First-principles data

Q: What does r2SCAN+rVV10 on rev-vdW-DF2 geometries give for an ordered monolayer of the carboxylic acid C3H6O2 (R-COOH → RCOO* + ½ H2, R = ethyl) on clean Ir(111) single-crystal surface (molecular coverage 4.49 nm⁻², 2 per periodic cell) (remark: not checked against measurements)?
A: The work function of the surface without the monolayer is 5.64 eV.

Task: estimate the r2SCAN+rVV10 result for the band of the Si-O stretch of O bonded to Hf and Si (mixed with the bend of OH bonded to Si; motion of the slab's own bonds; the lower in wavenumber of 2 such; 2 modes per cell) at the reacting site after the step O-H* + O-Hf(NEtMe)3* → (O)2Hf(NEtMe)2* + HNEtMe (earlier: Hf(NEtMe)4 binds at O-H and loses NEtMe as HNEtMe) on amorphous SiO2 with 4.1 OH per nm² (1.5 nm² cell) (remark: one small patch, and a learned potential made the glass; the product may have lower forms).
Answer: mean length of the bonds involved in the stretch 1.610 Å, longitudinal interatomic force constant (Cartesian IFC) of the bond 26.3 eV/Å² and proportion of the band due to the named motion 37 %

Task: estimate the PBEsol result for Hf0.5Zr0.5O2, tetragonal, S.G. P42/nmc, cation sites 3.12% Al and 3.12% P (stress-free, Hf15Zr15AlPO64 SQS supercell, one configuration) (remark: not checked against measurements; the tetragonal cell is distorted, and is tetragonal only on average).
Answer: smallest of the three pseudocubic lattice parameters 5.050 Å, intermediate pseudocubic lattice constant 5.051 Å and longest pseudocubic lattice constant 5.178 Å

Task: estimate the PBEsol ΔSCF on r2SCAN+rVV10 geometries result for an N atom (in a molecule with no bond to the surface; bonded to 2 C; accepting an H bond from O) of intact adsorbed imidazole on Si(100)-(2×1) with every dimer capped by one OH and one H, the OH groups aligned on one side of the row (adsorbed at a surface density of 0.85 × 10¹⁴ per cm²) (remark: the surface is metastable, as it has a lower form).
Answer: N 1s binding energy (referenced to the vacuum level of the adsorbate-free surface, calibrated to one measured line) 404.28 eV

Task: estimate the TASK result for In on P's site near the interface of Al2O3 on In-terminated InP(001) (7.8 Å into the InP from interface 2, the lower cation-terminated (001) face of InP against Al2O3, at a site bonded to 4 In) (remark: one site in one model; the same calculation in HSE06 missed its lab check).
Answer: effective correlation energy U_eff at charge state +1 0.32 eV, effective correlation energy U_eff at charge state 0 0.43 eV and effective correlation energy U_eff at charge state -1 0.41 eV

Q: What does harmonic transition-state theory on optB88-vdW//rev-vdW-DF2 give for H abstraction from CH3CH2I* to give CH3CHI* and H* on Mo(110) bearing 1.7 PhEt per nm² (1.75 nm² cell, PhEt: ethylbenzene) (remark: the same calculation in rev-vdW-DF2 missed its lab check on clean surfaces' barriers; the barrier may be far too high, as the path may not begin at the reactant's lowest pose; the layer rearranges into a higher form than its reference, and a lower one may exist; the search may have missed a lower arrangement of the layer; the path may rise further; any barrier to entering the layer is left out; only an estimate, as no saddle converged; further bonds break past the saddle)?
A: The decadic logarithm of the reactive sticking coefficient at 300 °C in the absence of blocking by the layer is -6.2.

Task: estimate the r2SCAN+rVV10 result for a parallel bilayer of MgBr2 on HfSe2 with its upper layer shifted 5/12 of the cell's long diagonal from AbC CaB stacking (sites lettered from the bottom, anions in capitals, strained to a common lattice, AbC AbC is at 1/3) (remark: not checked against measurements).
Answer: stacking energy relative to AbC AbC 8.11 meV per unit cell, vertical separation between the closest atomic planes of neighboring layers 3.309 Å and Δφ (electrostatic potential in vacuum, above minus below) 104.8 mV

Q: What does PBEsol (partly with r2SCAN force constants) + T-matrix give for the F_i defect in alpha-Ga2O3 (net charge -1 e) (remark: not checked against measurements; the defect's scattering is probably a little low; a charged defect's resonance can depend on the cell's size)?
A: The frequency of the lowest phonon-scattering resonance, sharp or broad, determined from scattering phase shifts is 3.9 THz.

Q: What does optB88-vdW//rev-vdW-DF2 give for decomposition of adsorbed CCCO to adsorbed C2 and adsorbed CO on the Rh(100) surface (remark: the same calculation in rev-vdW-DF2 missed its lab check)?
A: The forward activation barrier from the adsorbed reactant is 0.60 eV.

Task: estimate the r2SCAN with semicore states result for a Ga atom (bonded to 4 O at 1.81 to 1.87 Å) (the 2nd highest in coupling of 3 such) in amorphous GaZnO_x (Ga/Zn = 2/1) (quenched sample no. 3, free of defects) (remark: such values missed their lab check; a learned potential made the glass).
Answer: ⁷¹Ga quadrupolar coupling constant C_Q 16.3 MHz

Task: estimate the PBEsol ΔSCF on r2SCAN+rVV10 geometries result for an O atom (in ClHInO; bonded to H and In, and to Ga of the surface; donating an H bond to O) of the adsorbed product of the step O-InCl2* + H2O → O-InCl(OH)* + HCl (earlier: InCl3 monomer binds at O-H and loses Cl as HCl) on a-InGaZnO4 (6.9 OH/nm²) (adsorbed at a surface density of 0.86 × 10¹⁴ per cm²) (remark: its lab check passed, but had no case like this; one small patch, and a learned potential made the glass; the surface is metastable, as it has a lower form; the product may have lower forms).
Answer: O 1s binding energy (referenced to the vacuum level of the adsorbate-free surface, calibrated to one measured line) 535.82 eV and O 1s binding energy shift relative to the substrate peak 1.18 eV

Task: estimate the r2SCAN with a full core hole result for an O atom (of a hydroxyl; neighbours Ga at 1.94 Å (which has 5 O), In at 2.09 Å (5 O); H at 0.987 Å; 0.99 Å from the defect) at interstitial H (charge +1; as a hydroxyl; nearest metals Ga at 2.4 Å, Ga at 2.6 Å, In at 2.6 Å, Ga at 2.8 Å and Ga at 2.9 Å) in non-crystalline In–Ga–Zn oxide with [In]:[Ga]:[Zn] = 1:4:1 (convolved with a 1 eV broadening function, energies calibrated on the observed peak of ZnO) (remark: not checked against measurements; a learned potential made the glass; includes a lasting rearrangement of the glass).
Answer: O K-edge absorption cross section at the 1st of 3 peaks 0.59 Mb, O K-edge XAS intensity at the top of peak 2 of 3 (as a cross section) 1.27 Mb and photoabsorption cross-section σ at the 3rd of 3 O K-edge peaks 1.11 Mb

Task: estimate the PBEsol on r2SCAN geometries result for Mg migration by the vacancy mechanism in IrAl in Pm-3m (on Al's site, paired with a vacancy of Al) (remark: not checked against measurements; activation energies built on it missed their lab check).
Answer: 3D migration barrier 2.66 eV and peak energy of the highest impurity–vacancy exchange step, measured from the most strongly bound impurity–vacancy pair 2.66 eV

Q: What does ωB97X-D3(BJ) give for the transition state of the gas-phase protolysis Ni(EtCp)2 + HI → Ni(EtCp)I + EtCpH (triplet path; EtCpH: 1-ethylcyclopentadiene)?
A: The distance between the Ni and C atoms of the bond being broken is 2.16 Å, the Mayer bond index of the breaking Ni···C bond is 1.47, the distance between the H and I atoms of the bond being broken is 1.96 Å, the Mayer bond index of the breaking H···I bond is 0.54, the forming Ni–I bond length is 3.90 Å and the Mayer bond order (MBO) of the Ni–I bond being formed is 0.05.

Task: estimate the DD-r2SCAN result for C on Si's site next to Ge on Si's site in beta-Si3N4 in P63/m (net spin 1 μB at charge -1 and 0 μB at charge -2) (remark: such values missed their lab check).
Answer: emission FWHM at 0 K for hole capture in charge state -2 0.86 eV

Task: estimate the r²SCAN result for the (21-31)-twin boundary in A3-structured Ti (remark: r2SCAN puts another bulk phase lower; may depend on the cell's size; the boundary is a wide layer).
Answer: r_void,max (void center to nearest nucleus) 2.06 Å

Q: What does DD-PBE0 on HSE06 geometries give for N_O–N_O in hafnon (HfSiO4) (charge +1, spin 1/2, about C1 symmetry, nucleus: Hf with 6 O at 2.04 to 2.40 Å and 2 N at 2.14 to 2.25 Å, 2.14 Å from the atom with the most spin) (remark: a lower, rearranged state exists; the isotropic part lacks core polarization)?
A: The ¹⁷⁷Hf isotropic hyperfine parameter a_iso is -13.5 MHz and the ¹⁷⁷Hf anisotropic hyperfine parameter b (A∥ = a + 2b) is 2.39 MHz.

Q: What does r²SCAN give for N_O–Si_Hf in ferroelectric orthorhombic HfO2 (charge +3, at a 3-fold site of O, C1 symmetry, local vibrational mode: the highest of 2) (remark: its lab check passed, but had no case like this)?
A: The Δω_harm (¹⁴N → ¹⁵N at the defect N) is -19.8 cm^-1 and the harmonic vibrational frequency shift on substituting ³⁰Si for the defect's ²⁸Si is -1.9 cm^-1.

Task: estimate the r²SCAN result for a Zn atom (with a share of the trapped electrons; neighbours O at 1.91, 1.97 and 2.25 Å; nearest metal Zn at 2.49 Å; 4.9 Å from the defect) at interstitial H (charge -1; as a hydroxyl; nearest metals Zn at 2.5 Å, Zn at 2.5 Å, Zn at 2.8 Å, Zn at 2.9 Å and Ga at 3.0 Å) in amorphous GaZnO_x (Ga/Zn = 1/5) (remark: a learned potential made the glass; metals trap two of the electrons, and in HSE06 such forms are almost never as stable as charge +1; includes a lasting rearrangement of the glass).
Answer: additional s electron count in the atom's sphere compared with its defect-free value 0.06

Task: estimate the PBE0-D3(BJ) on r2SCAN+rVV10 geometries result for the reaction Si-H + H2S → Si-SH + H2 of one molecule with one Si-H bond in hydrogenated amorphous silicon, with 10% H (modelled as H12Si108) (at one 1.49 Å bond picked as typical, with the attacked Si bonded to 2 H and 2 Si, and the leaving H to 1 Si) (remark: a learned potential made the glass).
Answer: theoretical band gap at Γ of the host cell before the molecule is added 2.23 eV, theoretical band gap Eg of the simulation cell (Γ point, pre-reactive complex) 2.22 eV, theoretical Γ-point band gap of the cell at the transition state 2.23 eV and theoretical product-state energy gap of the cell at the Gamma point 2.25 eV

Q: What does PBEsol on HSE06 geometries give for the Na_Al defect in AlN (charge +2, spin 1, about C3v symmetry, nucleus: Al with 4 N at 1.86 to 1.89 Å, 1.89 Å from the atom with the most spin, mean of 6 alike) (remark: the ground state is unsure; may be spin-contaminated)?
A: The ²⁷Al quadrupolar coupling constant is 3.55 MHz and the net spin within the atom's Voronoi cell is 0.000 electrons.

Q: What does PBEsol give for anatase TiO2 with 4 Sb for Ti and 1 Ti vacancy in 16 formula units (lowest arrangement found, stress-free, space group P1, the ideal anatase cell's axes a ≤ b) (remark: not checked against measurements; includes local shifts around the defects)?
A: The mean polar off-centring of titanium along the a axis is 0.010 Å, the mean polar off-centring of titanium along the b axis is 0.007 Å, the average polar shift of Ti in the c direction is 0.000 Å and the polarization P from ionic displacements and formal charges is 1.6 μC/cm2.

Q: What does HSE06 give for Al_Ge–In_Ge in Ge (spin state with total moment 0 μB for defect charge 0 and 1 μB for defect charge -1) (remark: the pair isn't bound at some charges; such energies were too low in their lab check)?
A: The classical (Franck-Condon) emission energy for radiative electron capture at charge 0 is 0.51 eV, the vertical optical ionization energy, electron to the conduction band, initial charge state -1 is 0.75 eV and the vertical photoionization energy for hole emission from charge state 0 is 0.28 eV.

Q: What does optB88-vdW//rev-vdW-DF2 give for the reaction 1/3 [CuCl]3(g) + 1/4 (CH3)2NNH2(g) → Cu(s) + 1/4 CH2NH(g) + 1/4 HCN(g) + HCl(g) (remark: this method missed its lab check, putting depositions too far uphill)?
A: The ΔE_elec of reaction is 0.34 eV, the reaction free energy ΔG(T = 200 °C, pi = 1 bar for each gas) is -0.37 eV, the reaction free energy ΔG(T = 300 °C, pi = 1 bar for each gas) is -0.49 eV and the reaction free energy ΔG(T = 400 °C, pi = 1 bar for each gas) is -0.61 eV.